First-principles data

amorphous InGaZnO4 of low density (5.24 g/cm³), O atom (bonded to 3 In; 2.86 Å from the defect) at interstitial H (charge +1; as a hydroxyl; nearest metals Zn at 2.4 Å, Zn at 2.5 Å, In at 2.7 Å, Ga at 3.5 Å and In at 3.6 Å)
functional: LAK on r2SCAN geometries
remark: such values missed their lab check; a learned potential made the glass
NQCC C_Q for ¹⁷O: 4.95 MHz

a-In-Ga-O (cation ratio In:Ga = 3:1), O atom (bonded to 4 In at 2.14 to 2.35 Å), defect-free, quenched sample 1
functional: r2SCAN with semicore states
remark: such values missed their lab check; a learned potential made the glass
NQCC C_Q for ¹⁷O: -2.03 MHz